Crystal & System & Theory & Remark & Electron affinity [eV] \\
\hline
indium aluminum oxide InAlO$_{3}$ & nanosheet & LAK & doubtful & 6.96 \\